Computed values

With LAK on r2SCAN geometries, we obtain for an In atom (bonded to 5 O; 3.75 Å from the defect) at an O vacancy (charge 0; the missing O was bonded to 2 Ga and 1 Zn; nearest metals Ga at 2.1 Å, Ga at 2.4 Å, Zn at 2.6 Å, In at 3.6 Å and In at 3.6 Å) in low-density a-InGaZnO₄ (ρ = 4.75 g/cm³) (remark: such values missed their lab check, which had only other elements; a learned potential made the glass) a nuclear quadrupole interaction constant C_Q(¹¹⁵In) of 275 MHz.